[optB86b-vdW] bilayer of MoSSe (S-Mo-Se from the bottom) on WSe2 midway between AbA BcB and AbA CaC stacking, stacking sequence read from the bottom up, capital letters denote anions, lattice-matched by strain (remark: not checked against measurements; sensitive to the choice of valence shells): energy relative to AbA BcB stacking = 20.82 meV per unit cell, interlayer distance between facing atomic planes = 3.204 Å